Relaxed structures from a DFT study of anatase TiO2 with 1 W for Ti and 2 N for O in 16 formula units; lowest arrangement found, stress-free

They can include metastable forms, forms that only their symmetry keeps from distorting, and reference structures, such as a clean host or a free molecule. Many lattices were held, and may come from another functional. Learned potentials proposed many of the starting structures, and made any amorphous part.

A crystal, started in the anatase structure (Ti15WN2O30), loosely relaxed in PBEsol with the lattice free:
{"group": "C2", "cell": {"a": 10.691, "b": 10.705, "c": 9.558, "beta": 90.12}, "sites": [["N", "4c", 0.1274, 0.124, 0.9621], ["O", "4c", 0.0009, 0.7482, 0.2935], ["O", "4c", 0.0009, 0.9981, 0.7929], ["O", "4c", 0.001, 0.2484, 0.2926], ["O", "4c", 0.0015, 0.4982, 0.7917], ["O", "4c", 0.1212, 0.8726, 0.0465], ["O", "4c", 0.123, 0.626, 0.9561], ["O", "4c", 0.1249, 0.3747, 0.4579], ["O", "4c", 0.1249, 0.8747, 0.4591], ["O", "4c", 0.125, 0.6245, 0.5419], ["O", "4c", 0.1251, 0.1247, 0.5416], ["O", "4c", 0.1267, 0.3775, 0.0434], ["O", "4c", 0.248, 0.7518, 0.7915], ["O", "4c", 0.2485, 0.5009, 0.2931], ["O", "4c", 0.2485, 0.001, 0.2928], ["O", "4c", 0.2493, 0.2522, 0.79], ["Ti", "2a", 0, 0.5005, 0], ["Ti", "2b", 0, 0.2492, 0.5], ["Ti", "2b", 0, 0.7487, 0.5], ["Ti", "4c", 0.1239, 0.3745, 0.2505], ["Ti", "4c", 0.1254, 0.6239, 0.7497], ["Ti", "4c", 0.1272, 0.8716, 0.2538], ["Ti", "4c", 0.128, 0.1265, 0.7506], ["Ti", "4c", 0.2473, 0.7527, 0.9969], ["Ti", "4c", 0.2499, 0.5005, 0.499], ["W", "2a", 0, 0.0141, 0]]}

A crystal, started in the anatase structure (Ti15WN2O30), loosely relaxed in PBEsol with the lattice free:
{"group": "Pm", "cell": {"a": 7.554, "b": 7.569, "c": 9.562, "beta": 90.1}, "sites": [["N", "1b", 0.5058, 0.5, 0.0441], ["N", "1b", 0.7485, 0.5, 0.2899], ["O", "1a", 0.0018, 0, 0.0452], ["O", "1a", 0.2489, 0, 0.7105], ["O", "1a", 0.2491, 0, 0.2967], ["O", "1a", 0.5003, 0, 0.4623], ["O", "1a", 0.5052, 0, 0.0512], ["O", "1a", 0.7496, 0, 0.2954], ["O", "1a", 0.7533, 0, 0.7096], ["O", "1a", 0.9999, 0, 0.4602], ["O", "1b", 0.0031, 0.5, 0.4597], ["O", "1b", 0.0057, 0.5, 0.0435], ["O", "1b", 0.2538, 0.5, 0.7117], ["O", "1b", 0.2547, 0.5, 0.2971], ["O", "1b", 0.5, 0.5, 0.4632], ["O", "1b", 0.7495, 0.5, 0.7127], ["O", "2c", 0.0016, 0.2518, 0.794], ["O", "2c", 0.0022, 0.2495, 0.2093], ["O", "2c", 0.2499, 0.2496, 0.5459], ["O", "2c", 0.2511, 0.2457, 0.9592], ["O", "2c", 0.4916, 0.2486, 0.2174], ["O", "2c", 0.5014, 0.2459, 0.7948], ["O", "2c", 0.7519, 0.2503, 0.5454], ["O", "2c", 0.753, 0.2467, 0.9595], ["Ti", "1a", 0, 0, 0.2524], ["Ti", "1a", 0.2497, 0, 0.5035], ["Ti", "1a", 0.4993, 0, 0.2551], ["Ti", "1a", 0.751, 0, 0.5039], ["Ti", "1b", 0.0026, 0.5, 0.2508], ["Ti", "1b", 0.2517, 0.5, 0.5047], ["Ti", "1b", 0.7522, 0.5, 0.4995], ["Ti", "2c", 0.0011, 0.2495, 0.003], ["Ti", "2c", 0.2492, 0.2496, 0.7519], ["Ti", "2c", 0.5015, 0.2476, 0.9962], ["Ti", "2c", 0.7533, 0.2515, 0.7509], ["W", "1b", 0.5113, 0.5, 0.2403]]}

A crystal, started in the anatase structure (Ti15WN2O30), relaxed in PBEsol with the lattice free:
{"group": "Pm", "cell": {"a": 7.627, "b": 7.52, "c": 9.541, "beta": 90.39}, "sites": [["N", "1b", 0.253, 0.5, 0.0409], ["N", "1b", 0.5094, 0.5, 0.2204], ["O", "1a", 0.0006, 0, 0.7921], ["O", "1a", 0.002, 0, 0.2073], ["O", "1a", 0.2482, 0, 0.4545], ["O", "1a", 0.251, 0, 0.0418], ["O", "1a", 0.4956, 0, 0.7903], ["O", "1a", 0.5015, 0, 0.2069], ["O", "1a", 0.7427, 0, 0.4591], ["O", "1a", 0.7507, 0, 0.0428], ["O", "1b", 0.0018, 0.5, 0.2083], ["O", "1b", 0.2382, 0.5, 0.458], ["O", "1b", 0.5013, 0.5, 0.7902], ["O", "1b", 0.7522, 0.5, 0.0453], ["O", "1b", 0.754, 0.5, 0.4621], ["O", "1b", 0.9953, 0.5, 0.7904], ["O", "2c", 0.2479, 0.2518, 0.7071], ["O", "2c", 0.2504, 0.2514, 0.29], ["O", "2c", 0.4966, 0.2526, 0.5416], ["O", "2c", 0.5038, 0.2487, 0.9559], ["O", "2c", 0.7479, 0.2474, 0.7083], ["O", "2c", 0.7554, 0.2482, 0.2946], ["O", "2c", 0.9967, 0.2442, 0.5431], ["O", "2c", 0.999, 0.2493, 0.9572], ["Ti", "1a", 0.0003, 0, 0.0012], ["Ti", "1a", 0.2539, 0, 0.2468], ["Ti", "1a", 0.5021, 0, 0.0004], ["Ti", "1a", 0.754, 0, 0.2494], ["Ti", "1b", 0.5056, 0.5, 0.9981], ["Ti", "1b", 0.7671, 0.5, 0.2542], ["Ti", "1b", 0.9963, 0.5, 0.9997], ["Ti", "2c", 0.2432, 0.2509, 0.5042], ["Ti", "2c", 0.4993, 0.2497, 0.748], ["Ti", "2c", 0.7443, 0.2492, 0.5018], ["Ti", "2c", 0.9972, 0.2496, 0.7489], ["W", "1b", 0.2765, 0.5, 0.2348]]}

A crystal, started in the anatase structure (Ti15WN2O30), relaxed in r2SCAN+rVV10 with the lattice free:
{"group": "Pm", "cell": {"a": 7.634, "b": 7.53, "c": 9.522, "beta": 90.42}, "sites": [["N", "1b", 0.2534, 0.5, 0.0411], ["N", "1b", 0.5088, 0.5, 0.2214], ["O", "1a", 0.0011, 0, 0.7919], ["O", "1a", 0.0022, 0, 0.2078], ["O", "1a", 0.249, 0, 0.4553], ["O", "1a", 0.251, 0, 0.0415], ["O", "1a", 0.4952, 0, 0.7896], ["O", "1a", 0.5014, 0, 0.2074], ["O", "1a", 0.7421, 0, 0.4594], ["O", "1a", 0.7507, 0, 0.0425], ["O", "1b", 0.0019, 0.5, 0.2086], ["O", "1b", 0.2379, 0.5, 0.4588], ["O", "1b", 0.5019, 0.5, 0.7896], ["O", "1b", 0.7521, 0.5, 0.0448], ["O", "1b", 0.755, 0.5, 0.4624], ["O", "1b", 0.995, 0.5, 0.79], ["O", "2c", 0.2479, 0.2522, 0.7076], ["O", "2c", 0.2497, 0.2514, 0.2898], ["O", "2c", 0.4965, 0.2533, 0.541], ["O", "2c", 0.5043, 0.2486, 0.9561], ["O", "2c", 0.7479, 0.2469, 0.7085], ["O", "2c", 0.7557, 0.2483, 0.294], ["O", "2c", 0.9967, 0.2437, 0.5427], ["O", "2c", 0.9986, 0.2493, 0.9577], ["Ti", "1a", 0.0004, 0, 0.0013], ["Ti", "1a", 0.2539, 0, 0.2475], ["Ti", "1a", 0.5018, 0, 0.0003], ["Ti", "1a", 0.7541, 0, 0.2494], ["Ti", "1b", 0.506, 0.5, 0.9973], ["Ti", "1b", 0.7675, 0.5, 0.254], ["Ti", "1b", 0.9964, 0.5, 0.9996], ["Ti", "2c", 0.2428, 0.2512, 0.504], ["Ti", "2c", 0.4992, 0.2495, 0.7478], ["Ti", "2c", 0.7442, 0.2492, 0.5015], ["Ti", "2c", 0.9971, 0.2495, 0.749], ["W", "1b", 0.2772, 0.5, 0.2348]]}

A crystal, started in the anatase structure (Ti15WN2O30), relaxed in LDA with the lattice free:
{"group": "Pm", "cell": {"a": 7.568, "b": 7.468, "c": 9.451, "beta": 90.42}, "sites": [["N", "1b", 0.2532, 0.5, 0.0396], ["N", "1b", 0.5098, 0.5, 0.2203], ["O", "1a", 0.0009, 0, 0.7918], ["O", "1a", 0.002, 0, 0.2079], ["O", "1a", 0.2483, 0, 0.4553], ["O", "1a", 0.251, 0, 0.0414], ["O", "1a", 0.495, 0, 0.79], ["O", "1a", 0.5016, 0, 0.2074], ["O", "1a", 0.7421, 0, 0.4593], ["O", "1a", 0.7507, 0, 0.0423], ["O", "1b", 0.0024, 0.5, 0.2086], ["O", "1b", 0.2376, 0.5, 0.4582], ["O", "1b", 0.5019, 0.5, 0.7897], ["O", "1b", 0.7528, 0.5, 0.0449], ["O", "1b", 0.7541, 0.5, 0.4626], ["O", "1b", 0.9948, 0.5, 0.7898], ["O", "2c", 0.2478, 0.2522, 0.7079], ["O", "2c", 0.2503, 0.251, 0.29], ["O", "2c", 0.4963, 0.2528, 0.5411], ["O", "2c", 0.5042, 0.2488, 0.9563], ["O", "2c", 0.7479, 0.2469, 0.7087], ["O", "2c", 0.7556, 0.2484, 0.2942], ["O", "2c", 0.9965, 0.2439, 0.5426], ["O", "2c", 0.999, 0.2493, 0.9575], ["Ti", "1a", 0, 0, 0.0011], ["Ti", "1a", 0.2534, 0, 0.2469], ["Ti", "1a", 0.5018, 0, 0.0002], ["Ti", "1a", 0.7535, 0, 0.2495], ["Ti", "1b", 0.5065, 0.5, 0.9982], ["Ti", "1b", 0.7668, 0.5, 0.2543], ["Ti", "1b", 0.9969, 0.5, 0.9992], ["Ti", "2c", 0.2435, 0.2507, 0.5042], ["Ti", "2c", 0.4991, 0.2499, 0.7482], ["Ti", "2c", 0.7446, 0.2492, 0.5018], ["Ti", "2c", 0.9972, 0.2495, 0.7489], ["W", "1b", 0.2755, 0.5, 0.2348]]}
